Calculated properties

crystal; space group; system; method; remark; result
NbWAlC; P-3m1; -; HSE06 hybrid DFT; -; density of states within about 0.4 eV of the Fermi level 0.317 states/eV per atom
hexagonal Fe3Ge; -; substitutional Ni impurity at the Fe site, 5.56% Ni doping; r2SCAN meta-GGA; -; "density of states within about 0.4 eV of the Fermi level 0.564 states/eV per atom; spin polarisation near the Fermi level -26.42 %; net spin moment of the cell 43.85 μB; largest spin moment on one atom 2.730 μB"
YSeO3F; P21/c; substitutional H impurity at the O site (3-fold site), substitution level 1/12; r2SCAN+rVV10; -; substitution energy 4.57 eV
TiHfCN; P4/mmm; (110) surface, 4.4 Å film; PET-OMat-S (machine-learned potential); -; surface energy 1.45 J/m²
Pt3Cu4; I4/mmm; (0 0 1) surface plane, 12.1 Å thin film; r2SCAN meta-GGA; -; density of states within about 0.2 eV of the Fermi level 0.580 states/eV per atom
Tc2PdPtO8; P-1; -; r2SCAN meta-GGA; -; "density 7.920 g/cm³; mean distance to the nearest neighbour 1.932 Å; lattice constant a 4.558 Å; lattice constant b 5.549 Å; lattice constant c 5.550 Å; mean distance from Pd to its 6 nearest neighbours 2.096 Å"
Zn20S4TeSe15; P1; -; HSE06 hybrid DFT; -; "lattice constant a 10.60 Å; lattice constant b 10.60 Å; lattice constant c 10.60 Å"
SrAg3Se3; R-3; -; TASK; -; density of states within about 0.4 eV of the Fermi level 0.666 states/eV per atom
In3Se; R-3m; -; vdW-DF3-opt1; doubtful: it includes the strain energy of another functional's geometry; formation energy -0.21 eV per atom
InGaNSb; Pmn21; -; MACE-MPA-0 (machine-learned potential); -; lowest optical phonon at the zone centre (negative if imaginary) 45.67 cm⁻¹
CuIn2Bi2; C2/c; -; SOGGA; doubtful; density of states within about 0.4 eV of the Fermi level 0.382 states/eV per atom
strontium zinc oxide (SrZnO2); P3121; -; r2SCAN meta-GGA; -; electron effective mass 0.38 electron masses
PdTl2Br2Cl4; I4/mmm; -; SevenNet-l3i5 (machine-learned potential); -; formation energy -0.72 eV per atom
Fe6Co6NiPd; Amm2; -; DFT (PBEsol); -; "density 9.031 g/cm³; mean distance to the nearest neighbour 2.401 Å; lattice constant a 3.896 Å; lattice constant b 3.896 Å; lattice constant c 20.68 Å; mean distance from Pd to its 14 nearest neighbours 2.676 Å"
NiAu5; C2/m; (1 0 0) surface plane, 8.7 Å thin film; DFT (PBEsol); -; surface energy 1.16 J/m²
Sc2VAlO6; R3; substitutional Ge impurity at the Al site, substitution level 1/4; r2SCAN meta-GGA; -; substitution energy 4.68 eV